Calculated properties

[HISS] (11-20) HgAsP surface (space group R3m), 10.2 Å slab: electron affinity (EA) = 4.55 eV
[SG4] Nb4AlC2As (space group P-6m2), neutral interstitial aluminum, 32-site supercell: N(E) within ~0.4 eV of E_F = 0.387 states/eV per atom
[PBEsol+D3(BJ)] RbAgO2 (space group Pmmm): calculated widest DOS gap near the Fermi level E_F = 0.740 eV, calculated highest occupied to lowest unoccupied eigenvalue gap = 0.740 eV
[r2SCAN] (001) Ca4IrZn surface (space group C2/c), 5.5 Å slab (remark: doubtful: it includes the strain energy of another functional's geometry): surface energy γ = 0.45 J m-2
[PBEsol] (10-11) CaSn2Bi2 surface (space group R-3m), 3.9 Å slab: surface energy γ = 0.62 J m-2
[PBEsol] InGa3P3As (space group R3m), neutral P-on-Ga antisite (site 2 of 3), 32-atom cell, from the pure elements (remark: doubtful): E_f = 2.24 eV
[SevenNet-0 (machine-learned potential)] Hf3MnN (space group Cmcm) (remark: doubtful: it relaxed to a cell whose proportions differ from the given one's by over 8%): ΔE_f = -0.79 eV atom⁻¹
[HSE12s] Rb2SrSnTe4 (space group I-42m): calculated band gap = 1.98 eV
[r2SCAN] (010) Ti2WCu4Al surface (space group P21/m), 8.4 Å slab: surface energy γ = 2.11 J m-2
[PBEsol] BaPbZr2O6 (space group Cm), neutral copper at an interstitial site, relative to the pure elements, supercell of 30 atoms: E_f = 2.61 eV
[HSE06] Ba4LiAg3Cu4As8 (space group I-42m): N(E) within ~0.4 eV of E_F = 0.293 states/eV per atom, ΔH_mix relative to BaAgCuAs2 (P4/nmm) and BaLiCuAs2 (P4/nmm) = -6.261 meV per atom
[LDA] Rh4Co (space group R-3m): N(E) within ~0.2 eV of E_F = 1.355 states/eV per atom, near-E_F spin polarization = -7.78 %, max. atomic spin moment m_s = 1.591 Bohr magnetons
[PBEsol] (010) FeNb2O6 surface (space group C2/m), 7.5 Å slab: magnetic moment per atom = 0.44 Bohr magnetons per atom
[TASK] GeSi5 (space group C2): calculated widest DOS gap near the Fermi level E_F = 0.876 eV, calculated highest occupied to lowest unoccupied eigenvalue gap = 0.876 eV
[PBEsol] K2AgVCl6 (space group P-3m1): C13 = 4.74 GPa, C33 = 26.56 GPa, C44 = 0.86 GPa, max. atomic spin moment m_s = 1.794 Bohr magnetons, isotropic Poisson ratio (VRH) = 0.368
[PET-OMat-S (machine-learned potential)] Pt2Al (space group Pnma): mean atomic volume = 14.9 Å3/atom